{"compound": "tetragonal ReGe2", "space_group": "I4/mmm", "method": "r2SCAN", "ρ_calc [g/cm^3]": 12.37, "E_compound − E_competing phases [meV atom⁻¹]": 285, "atomisation energy per atom [eV per atom]": 4.82, "electronic DOS g(E_F) [per eV per atom]": 0.48}
{"compound": "wurtzite lithium fluoride", "space_group": "P63mc", "method": "r2SCAN", "ρ_calc [g/cm^3]": 2.19, "E_compound − E_competing phases [meV atom⁻¹]": 32, "atomisation energy per atom [eV per atom]": 4.37, "lab value": "LiF (NaCl structure, Fm-3m): cohesive energy = 4.26 eV per atom; LiF (halite type, Fm-3m): density = 2.638 g/cm³ (X-ray density)"}
{"compound": "tetragonal PbCdZn4BeIn8Se20", "space_group": "I-4", "method": "r2SCAN+rVV10", "ρ_calc [g/cm^3]": 5.52, "E_compound − E_competing phases [meV atom⁻¹]": 46, "atomisation energy per atom [eV per atom]": 3.26}
{"compound": "Ba3MgO4", "space_group": "R-3c", "method": "r2SCAN", "ρ_calc [g/cm^3]": 5.50, "E_compound − E_competing phases [meV atom⁻¹]": 134, "atomisation energy per atom [eV per atom]": 5.08}
{"compound": "hexagonal caesium graphite (CsC8)", "space_group": "P6/mmm", "method": "r2SCAN", "ρ_calc [g/cm^3]": 2.96, "atomisation energy per atom [eV per atom]": 6.92, "electronic DOS g(E_F) [per eV per atom]": 0.214}
{"compound": "Hf3TaC4", "space_group": "Pm-3m", "method": "r2SCAN", "ρ_calc [g/cm^3]": 13.13, "E_compound − E_competing phases [meV atom⁻¹]": 15, "atomisation energy per atom [eV per atom]": 8.19, "electronic DOS g(E_F) [per eV per atom]": 0.18}
{"compound": "orthorhombic Mg2Sc2Zr6C3N7", "space_group": "Cmmm", "method": "LDA", "ρ_calc [g/cm^3]": 5.92, "E_compound − E_competing phases [meV atom⁻¹]": 44, "electronic DOS g(E_F) [per eV per atom]": 0.11}
{"compound": "tetragonal B2SO6", "space_group": "I-42m", "method": "r2SCAN+rVV10", "ρ_calc [g/cm^3]": 2.30, "E_compound − E_competing phases [meV atom⁻¹]": 64, "atomisation energy per atom [eV per atom]": 5.58}
{"compound": "orthorhombic RaBa(O2)2", "space_group": "Pnma", "method": "r2SCAN+rVV10", "ρ_calc [g/cm^3]": 6.89, "E_compound − E_competing phases [meV atom⁻¹]": 17, "atomisation energy per atom [eV per atom]": 4.61}
{"compound": "cubic PaW2", "space_group": "Fd-3m", "method": "r2SCAN", "ρ_calc [g/cm^3]": 16.87, "E_compound − E_competing phases [meV atom⁻¹]": 198, "atomisation energy per atom [eV per atom]": 7.24, "electronic DOS g(E_F) [per eV per atom]": 1.51}
{"compound": "tetragonal CuBe2GaTe4", "space_group": "I-4", "method": "r2SCAN", "ρ_calc [g/cm^3]": 5.52, "E_compound − E_competing phases [meV atom⁻¹]": 14, "atomisation energy per atom [eV per atom]": 3.32}
{"compound": "rhombohedral BaLaPt50", "space_group": "R-3", "method": "r2SCAN", "ρ_calc [g/cm^3]": 20.15, "E_compound − E_competing phases [meV atom⁻¹]": 141, "atomisation energy per atom [eV per atom]": 5.60, "electronic DOS g(E_F) [per eV per atom]": 1.60}
{"compound": "orthorhombic K3GaWN4", "space_group": "Pnna", "method": "PBEsol", "ρ_calc [g/cm^3]": 4.28, "E_compound − E_competing phases [meV atom⁻¹]": 115}
{"compound": "NiCu2Ag3Al2", "space_group": "P4/nmm", "method": "r2SCAN", "ρ_calc [g/cm^3]": 8.33, "E_compound − E_competing phases [meV atom⁻¹]": 28, "atomisation energy per atom [eV per atom]": 3.76, "electronic DOS g(E_F) [per eV per atom]": 0.29}
{"compound": "Cu6Al19S32", "space_group": "Cm", "method": "r2SCAN", "ρ_calc [g/cm^3]": 2.78, "E_compound − E_competing phases [meV atom⁻¹]": 32, "atomisation energy per atom [eV per atom]": 4.36, "electronic DOS g(E_F) [per eV per atom]": 0.25}
{"compound": "orthorhombic La2Cu2Ge3", "space_group": "Cmcm", "method": "r2SCAN", "ρ_calc [g/cm^3]": 7.22, "E_compound − E_competing phases [meV atom⁻¹]": 59, "atomisation energy per atom [eV per atom]": 4.58, "electronic DOS g(E_F) [per eV per atom]": 0.20}
{"compound": "CdMn3Si2O8", "space_group": "Pmn21", "method": "r2SCAN+U", "ρ_calc [g/cm^3]": 4.54, "E_compound − E_competing phases [meV atom⁻¹]": 0}
{"compound": "hexagonal ThTeS", "space_group": "P-62m", "method": "r2SCAN", "ρ_calc [g/cm^3]": 8.19, "E_compound − E_competing phases [meV atom⁻¹]": 74, "atomisation energy per atom [eV per atom]": 5.60}
{"compound": "cubic LiRuGaSn", "space_group": "F-43m", "method": "r2SCAN", "ρ_calc [g/cm^3]": 7.99, "E_compound − E_competing phases [meV atom⁻¹]": 129, "atomisation energy per atom [eV per atom]": 3.72, "electronic DOS g(E_F) [per eV per atom]": 0.59}
{"compound": "monoclinic lanthanum diselenide (LaSe2)", "space_group": "P21/c", "method": "r2SCAN+rVV10", "ρ_calc [g/cm^3]": 6.33, "E_compound − E_competing phases [meV atom⁻¹]": -11, "atomisation energy per atom [eV per atom]": 5.25}
{"compound": "cubic ScHfZn4", "space_group": "F-43m", "method": "r2SCAN", "ρ_calc [g/cm^3]": 8.22, "E_compound − E_competing phases [meV atom⁻¹]": 41, "atomisation energy per atom [eV per atom]": 3.02, "electronic DOS g(E_F) [per eV per atom]": 0.50}
{"compound": "SrCaCdF6", "space_group": "P-3m1", "method": "r2SCAN", "ρ_calc [g/cm^3]": 4.61, "E_compound − E_competing phases [meV atom⁻¹]": 16, "atomisation energy per atom [eV per atom]": 4.76}
{"compound": "hexagonal CsInB2N2", "space_group": "P63/mmc", "method": "r2SCAN", "ρ_calc [g/cm^3]": 3.32, "E_compound − E_competing phases [meV atom⁻¹]": 37, "atomisation energy per atom [eV per atom]": 5.14, "electronic DOS g(E_F) [per eV per atom]": 0.20}
{"compound": "orthorhombic HgAl4", "space_group": "Cmcm", "method": "r2SCAN", "ρ_calc [g/cm^3]": 5.71, "E_compound − E_competing phases [meV atom⁻¹]": 26, "atomisation energy per atom [eV per atom]": 2.94, "electronic DOS g(E_F) [per eV per atom]": 0.35}